| formula | symmetry | system | theory | remark | result |
|---|---|---|---|---|---|
| Pb5SrTe6 | C2/m, no. 12 | at 3 GPa | RS-DDH | - | calculated smallest direct gap 1.274 eV |
| In2YNaCl6 | R3, no. 146 | - | SevenNet-0 (machine-learned potential) | - | lowest optical phonon at the zone centre (negative if imaginary) 29.81 cm⁻¹ |
| BeZn4Se3Te2 | Imm2 | - | DFT-HSE06 | - | calculated smallest direct gap 2.226 eV |
| InPtRhMn | F-43m, no. 216 | - | PBEsol+DMFT | - | largest lasting moment of a d shell in the paramagnet 4.017 μB; largest instantaneous moment of a d shell 4.107 μB |
| In2S2Te | I41md | - | PET-OMAD-S (machine-learned potential) | - | volume 31 Å³ per atom |
| BiCuO2 | C2/m, no. 12 | - | DFT-PBEsol | doubtful | mean electronic relative permittivity 6.922; long-wavelength refractive index (mean over directions) 2.631 |
| NaLaOS | P4/nmm, no. 129 | - | DFT-r2SCAN | - | mean electron mass 0.67 electron masses |
| MgPbSSe | P-4m2, no. 115 | - | PET-OMAD-S (machine-learned potential) | - | energy of formation -0.8 eV per atom |